Computed values

Crystal & System & Method & Remark & Result \\
\hline
BHN(C(CH3)(NCH3))(CH3)* → BN(C(CH3)(NCH3))(CH3)* + H* on the Ru(10-11) surface & - & harmonic transition-state theory on rev-vdW-DF2 & this method missed its lab check on barriers & decadic logarithm of the forward rate coefficient in s⁻¹ at 200 °C 12.7; decadic logarithm of the forward rate coefficient in s⁻¹ at 300 °C 12.8; decadic logarithm of the forward rate coefficient in s⁻¹ at 400 °C 12.8; log10(k_rev/s⁻¹) at 300 °C, per site at unit coverages 7.4 \\
the reaction Rh(acac)(cod)* + O* → Rh(cyclo[CH2CH2CHCHCH2CHCHCH])(acac)* + OH* on Rh(111) precovered with 7.6 O per nm² & 1.57 nm² cell, acac: acetylacetonate, cod: 1,5-cyclooctadiene & harmonic transition-state theory on optB88-vdW//rev-vdW-DF2 & the same calculation in rev-vdW-DF2 missed its lab check on clean surfaces' barriers; the layer rearranges into a higher form than its reference, and a lower one may exist; the layer has a lower arrangement that the search missed; the search may have missed a lower arrangement of the layer; may be too fast, as any rise to the separated fragments isn't counted & log10 of the site-normalized forward rate constant in s⁻¹ at unit coverages, 200 °C -6.7; log10 of the site-normalized forward rate constant in s⁻¹ at unit coverages, 300 °C -3.4; log10 of the site-normalized forward rate constant in s⁻¹ at unit coverages, 400 °C -1.1 \\